First-principles data

PBEsol gives Hf2 S2 Se4 Zr1 (C2, No. 5) a calculated lowest direct bandgap of 1.158 eV. LDA gives Ge1 Pb1 Pt2 Ti2 (R3m, No. 160) an atomic volume of 18 Å³/atom. PBEsol gives Li1 Na1 Se1 (P4_2/mmc, No. 131) an elastic constant C13 of 17.59 GPa, an elastic constant C33 of 53.94 GPa, an elastic constant C44 of 8.86 GPa, a VRH Poisson's ratio of 0.302, a speed of sound (longitudinal, polycrystalline) of 4.204 km/s and a polycrystalline transverse sound velocity of 2.238 km/s. BEEF-vdW predicts that Br5 Cs1 Li3 Rb1 (Cm, No. 8) has a me* of 0.39 m_0.